Calculated properties

otherwise H-covered 3C-SiC(001)-2×1, reaction SiH4(g) → SiH3* + H* (dissociative adsorption) at the two atoms of one dimer (bare Si and bare Si), 1.52 nm² simulation cell by r²SCAN+rVV10 (remark: this method missed its lab check on barriers) → activation barrier from the adsorbed state 0.14 eV, ΔETS with reactants at infinite separation as reference -0.38 eV, energy barrier of the reverse step 2.70 eV, energetic span δE, max(Ej − Ei) with state j after state i 0.14 eV
GaN, gallium-site osmium, charge +3, spin 1, about C3v symmetry, nucleus: Ga with 4 N at 1.93 to 2.00 Å, 5.18 Å from the atom with the most spin by HSE06 (remark: the isotropic part lacks core polarization) → ⁶⁹Ga A-tensor eigenvalue of least magnitude -1.70 MHz, ⁶⁹Ga A-tensor eigenvalue of intermediate magnitude -1.70 MHz, largest-magnitude principal value of the ⁶⁹Ga hyperfine tensor -1.80 MHz
clean tantalum (110) surface, ordered monolayer of the carboxylic acid C7H6O2 (R-COOH → RCOO* + ½ H2, R = phenyl), 4.35 molecules per square nanometre, with 2 in the computational cell by rev-vdW-DF2 (remark: not checked against measurements; a carboxylate has bent over, and binds through its carbon too) → ΔE_rxn per molecule (vs uncoated surface + gas, negative if favourable) -3.61 eV, reaction energy per unit area relative to the uncoated surface and gas-phase molecules (negative = favorable) -15.7 eV/nm²
WOCl4 + HCOOH → W(HCOO)(OH)Cl4 (addition, gas phase) by ωB97X-D3(BJ) → entropy change of the reaction at 298 K and 1 bar -147.8 J/(mol K), vibrational zero-point term in ΔrH -0.7 kJ mol⁻¹
β-Si3N4(0001) with 6.0 NH and 6.0 Si-H per nm², etch step (*N)2(*NH)SiH + HF(g) + NH3(g) → (*N)(*NH)SiHF + *NH + NH3(g) (HF breaking the Si-N back bond (to *N), with NH3 as the proton's relay), lateral cell size: 1.50 nm² by HSE06-D3(BJ)//r²SCAN+rVV10 with a CCSD(T) cluster correction (remark: not checked against measurements; a better way to the gas may need less) → E_des of the gaseous product 0.30 eV
the aqueous cleavage of the Si-N bond of SiF3-N(SiH3)2 (a cluster model of silicon nitride) by H3PO4, 4 further explicit waters, etchant at 1 mol/L, associative path by ωB97M-V/SMD//B3LYP-D4 (remark: this method missed its lab check; the change with temperature is unreliable; ωB97M-V's Si-N barriers are far below those from measured etch rates) → largest free energy barrier at 80 °C measured from the reactants or any preceding minimum 47.2 kJ mol⁻¹, log₁₀(k_TST/s⁻¹) per bond (80 °C, [etchant] = 1 M) 5.9, largest free energy barrier at 160 °C measured from the reactants or any preceding minimum 64.4 kJ mol⁻¹, log₁₀(k_TST/s⁻¹) per bond (160 °C, [etchant] = 1 M) 5.2
amorphous GaZnO_x (Ga/Zn = 1/5), H atom (neighbours Zn at 1.67 Å (which has 3 O), Zn at 1.74 Å (3 O); nearest O at 2.90 and 2.92 Å) at an O vacancy holding one H (charge 0; as H on metal; the missing O was bonded to 1 Ga and 2 Zn; nearest metals Zn at 1.8 Å, Zn at 2.1 Å, Zn at 2.7 Å, Ga at 2.7 Å and Zn at 2.8 Å) by r2SCAN (remark: not checked against measurements; a learned potential made the glass; this form is never the stable one in HSE06) → ¹H Fermi contact hyperfine coupling 8.2 MHz, ¹H HFCC (smallest-magnitude principal component) 7.1 MHz, middle eigenvalue of the ¹H hyperfine matrix (ordered by magnitude) 7.7 MHz, largest-magnitude eigenvalue of the ¹H hyperfine matrix 9.7 MHz
atomic N adsorbed on fluorinated bixbyite In2O3(111), with 10.1 F per nm², 0.56/nm² coverage by rev-vdW-DF2//r²SCAN+rVV10 (remark: not checked against measurements; the gap nearly closes, so it's sensitive to the cell and method; one of several forms of this termination; a bond of the surface opens) → adsorption energy (negative if bound) -2.03 eV, binding energy relative to ½ N2 (negative = more stable than ½ N2) 3.13 eV
reaction Ti(N(CH3)2)4* → Ti(N(CH3)2)3* + N(CH3)2* on Si-terminated C54-TiSi2(111) precovered with 8.8 Si per nm², periodic surface cell of 1.82 square nanometres by r²SCAN+rVV10//rev-vdW-DF2 (remark: the same calculation in rev-vdW-DF2 missed its lab check on clean surfaces' barriers; the surface itself rearranges; the barrier may be far too high, as the path may not begin at the reactant's lowest pose; the search may have missed a lower arrangement of the layer) → reverse barrier referenced to the products adsorbed separately 1.46 eV
reactant complex of the gas-phase oxidative addition Ru(Me-amd)2(CO) + CH3CH2I → Ru(Me-amd)2(C2H5)I(CO), singlet; Me-amd: N,N'-dimethylacetamidinate by ωB97X-D3(BJ) → S − S(separated reactants) at 298 K and 1 bar -186.7 J/(mol K), Σq_Hirshfeld (atoms of reactant 1) -0.19 e
[Ca(C2H3O2)(OH)(H2O)4] in water, capped octahedral, singlet, ligand bound by 2 carboxyl O; ligand, in any protonation state: acetate by ωB97M-V/SMD//B3LYP-D4 with 12 explicit outer waters → sum of IAO charges on the outer-shell water molecules -0.10 e
cubic GaAs in #216, Al_Ga at the Ga core of the 90° Shockley partial dislocation, Burgers vector 1/6⟨112⟩, line along ⟨110⟩, glide plane (111), core structure: glide set, with the double-period reconstruction, one defect per 16.0 Å of line by HSE06 on r²SCAN geometries (remark: the same calculation in r2SCAN missed its lab check in Si) → dislocation binding energy for a Fermi level 0.45 eV above the valence band maximum, positive if attractive 0.03 eV, dislocation binding energy for a Fermi level 1.19 eV above the valence band maximum, positive if attractive 0.02 eV
Mo3Si in Pm-3n, Na on Si's site, rich limits set by the pure elements or spontaneous vacancies, ignoring other compounds by optB86b-vdW on r²SCAN geometries (remark: not checked against measurements) → solution energy of Na under Mo-rich conditions, relative to bulk Na 3.36 eV, solution energy of Na under Si-rich conditions, relative to bulk Na 4.59 eV
anation of [Ce(H2O)8]³⁺ by NO2⁻ in aqueous medium to yield [Ce(NO2)(H2O)7]²⁺ and H2O, ligand, in any protonation state: nitrite by r²SCAN-D4/SMD//B3LYP-D4 with no outer waters (remark: the same calculation in ωB97M-V/SMD missed its lab check; the method's mean absolute error on like measurements is 10.1 log units; Ce's f orbital was held fixed, which can move it by several kJ/mol) → log K for binding at 25 °C 6.6
MgO, magnesium-site titanium, charge +1, spin 1/2, about D4h symmetry, nucleus: O with 6 Mg at 2.08 to 2.11 Å, 4.7 Å from the atom with the most spin, mean of 8 alike by HSE06 → ¹⁷O isotropic hyperfine coupling constant -0.42 MHz, anisotropic part b of the ¹⁷O hyperfine interaction (A∥ = a_iso + 2b) -0.17 MHz, quadrupolar coupling constant χ of oxygen-17 -0.04 MHz, atomic spin population (Voronoi partitioning) 0.001 electrons
the reaction Si2Cl6* → SiCl2SiCl3* + Cl* on Si-terminated TaSi2(10-12) precovered with 6.5 CH3O per nm², 1.53 nm² cell by harmonic transition-state theory on rev-vdW-DF2 (remark: this method missed its lab check on clean surfaces' barriers; the surface itself rearranges; the barrier may be too low, as DFT didn't follow the whole path; may be too fast, as any rise to the separated fragments isn't counted) → log10 k_fwd (s⁻¹) at 200 °C 0.1, log10 k_fwd (s⁻¹) at 300 °C 2.4, log10 k_fwd (s⁻¹) at 400 °C 4.0, common logarithm of the reaction probability per surface collision from the gas phase at 300 °C, layer blocking not included -11.6
aqueous conversion of [Sn(NH2OH)2(H2O)2]²⁺ (distorted seesaw, singlet, ligand bound by 2 O on N, protonated at amine N ×2) to [Sn(NH2OH)2(H2O)]²⁺ (trigonal pyramidal, singlet, ligand bound by 2 O on N, protonated at amine N ×2), balanced by liquid water; ligand, in any protonation state: hydroxylamine by LC-ωPBE-D3(BJ)/SMD//B3LYP-D4 with no outer waters (remark: not checked against measurements) → standard Gibbs energy change (ΔG°, 25 °C) 0.0 kJ mol⁻¹
Ni substituting for Al at the Σ3 (111)[1-10] symmetric tilt grain boundary in CsCl-type RuAl, 6.49 solute atoms per nm² by LDA (remark: the functionals differ on the solute's moment) → magnetic moment of the Ni impurity 0.00 μ_B
zinc-blende CdS in #216, cadmium-site palladium by r²SCAN with HSE06 band edges → q_max (stable charge states) 1 e, lowest stable charge state q -1 e
W substituting for Co at the coincidence interface of Si-terminated CoSi2(111) with Ru(0001), one solute per 0.86 nm² of interface, lattice-matched at 7:13 surface cells with a 5.2° twist, mismatch strain of 2% and 2% taken up by Ru by RPBE (remark: the same calculation in r2SCAN missed its lab check; an idealized interface, with no sites tried inside the Ru; the conductor would break within itself first) → change in Griffith work of interfacial separation per solute atom (Rice-Wang, negative if embrittling), solute on the ruthenium fracture surface 2.16 eV
cubic NbC in #225, boron trapped by the niobium vacancy, B coordinated by 3 C, vacancy formation energy included, B from B2H6 releasing H2, removed Nb referenced to elemental Nb by r2SCAN (remark: not checked against measurements; the defect's cell may have distorted, which slightly raises its energy) → solution energy without ZPE correction 4.67 eV, zero-point-corrected energy of solution ΔE_sol 4.34 eV
Y- and P-codoped o-HfO2 (Pca2₁), Y at 6.25% and P at 6.25% of the cation sublattice, stress-free, one Hf28Y2P2O64 SQS, homogeneous ferroelectric reversal, oxygen shifting across the cation planes via the Pbcm phase by r2SCAN (remark: not checked against measurements) → ferroelectric switching energy barrier 214.3 meV per formula unit, energy difference between the reversed and initial states at fixed dopant positions -4.7 meV per formula unit, spontaneous polarisation along c, taken as half the switched charge 83.6 μC/cm²
V_O–H complex near the a-Al2O3/a-InGa3Zn2O8 interface, at a depth of 2.0 Å in amorphous Al2O3 from interface 1 by HSE06 (remark: one site in one model; the defect moves or rebonds away from this site; an unsure charge correction; a lower structure may be missing; the passivant doesn't stay bonded at the defect; includes a wider rearrangement of the stack; not checked against measurements) → EB, positive when bound, relative to interstitial H 4.1 Å deep in amorphous Al2O3, EF = E_VBM of amorphous InGa3Zn2O8 0.35 eV, binding energy of H relative to interstitial H at 4.1 Å into the amorphous Al2O3, positive for bound, EF at the a-InGa3Zn2O8 CBM 0.35 eV
N on O's site with added H near the interface of amorphous Al2O3 on amorphous InGaZnO4, 6.6 Å into the amorphous InGaZnO4 from interface 2 by HSE06 (remark: one site in one model; this method missed its lab check) → 14N isotropic hyperfine interaction at the main spin-bearing atom, charge state +1 34.1 MHz